DFT results

Q: What does r2SCAN with half a core hole give for an O atom (neighbours Ga at 1.81 Å (which has 4 O), Zn at 1.85 Å (4 O), Zn at 1.91 Å (4 O)) in amorphous gallium-zinc oxide (1:1 Ga:Zn) (quenched structure 8, no defects, broadening of 1 eV, energy axis shifted so the ZnO peak matches experiment) (remark: such values missed their lab check; a learned potential made the glass)?
A: The X-ray absorption onset E_onset at the O K edge (0.25 Mb criterion) is 532.21 eV, the center of mass of the O K-edge XAS spectrum between 528 and 548 eV is 539.34 eV, the E_peak (O K-edge XAS, peak 1 of 3) is 536.7 eV, the position of the 2nd of 3 oxygen K-edge absorption peaks is 540.3 eV and the photon energy at the 3rd of 3 O K-edge absorption maxima is 543.1 eV.